{"compound": "vacuum-separated Hf0.5Zr0.5O2 (201) slab containing 12 cation planes and constructed from the antipolar orthorhombic structure (space group Pbca)", "system": "indexed on a 10.0 × 5.2 × 5.1 Å cell, Hf and Zr in alternate planes, bare", "method": "r²SCAN+rVV10", "remark": "not checked against measurements", "average bond length in cation layer 1 from the surface (averaged over both surfaces) [angstrom]": 2.054, "average bond length in cation layer 2 from the surface (averaged over both surfaces) [angstrom]": 2.141, "average bond length in cation layer 3 from the surface (averaged over both surfaces) [angstrom]": 2.157, "average bond length in cation layer 4 from the surface (averaged over both surfaces) [angstrom]": 2.143, "average bond length in cation layer 5 from the surface (averaged over both surfaces) [angstrom]": 2.140, "average bond length in cation layer 6 from the surface (averaged over both surfaces) [angstrom]": 2.142}
{"compound": "free-standing GeO2(101) thin film (rutile, P42/mnm, 6 cation layers)", "system": "2×1 cell, with 1 × (3 O replaced by 2 N) on each face per 46 Å² cell", "method": "r²SCAN+rVV10", "remark": "not checked against measurements", "average bond length in cation layer 1 from the surface (averaged over both surfaces) [angstrom]": 1.826, "average bond length in cation layer 2 from the surface (averaged over both surfaces) [angstrom]": 1.887, "average bond length in cation layer 3 from the surface (averaged over both surfaces) [angstrom]": 1.888}